Calculated properties

tetragonal In2Au2La in P4/nmm, tetragonal by r2SCAN => volume 24.2 Å³ per atom